{"compound": "the reaction SiCl3N(CH3)2* → N(CH3)2* + SiCl3* on Ni/Si-terminated NiSi(111)", "method": "harmonic transition-state theory on r²SCAN+rVV10//rev-vdW-DF2", "remark": "the same calculation in rev-vdW-DF2 missed its lab check on barriers; only an estimate, as no saddle converged; further bonds break past the saddle", "log10(k_f/s⁻¹) at 200 °C": 2.6, "log10(k_f/s⁻¹) at 300 °C": 4.4, "log10(k_f/s⁻¹) at 400 °C": 5.7, "log10 of the backward rate constant in site⁻¹ s⁻¹ at 300 °C and unit coverages": -7.1, "log10 of the reactive sticking probability at 300 °C": -7.1}